First-principles data

MoMg$_4$Li$_{10}$N$_8$ [I-4m2]
functional: HSEsol
net magnetic moment: 0.00 μB per atom

Heusler SnMnPd$_2$
functional: DFT (r2SCAN)
formation energy: -0.53 eV per atom

ScCdCuS$_3$ [R3m]
functional: DFT (r2SCAN)
net magnetic moment: 0.00 μB per atom

CoBi$_2$O$_6$ [P4$_2$/mnm]
functional: r2SCAN+U
net magnetic moment: 0.00 μB per atom

ZnGeN$_2$ [Pca2$_1$]
functional: DFT (r2SCAN)
net magnetic moment: 0.00 μB per atom

Ba3In3Ge2TaO14 [P3]
functional: hybrid DFT (HSE06)
formation energy: -2.30 eV per atom

SnAuPt$_4$CoCa [P4/mmm]
functional: DFT (r2SCAN)
volume: 16.8 Å³ per atom

In$_3$Zn$_7$Hg$_2$Li$_3$S$_{15}$ [Cm]
functional: hybrid DFT (HSE06)
calculated least direct gap: 2.60 eV
calculated band gap with spin-orbit coupling: 2.59 eV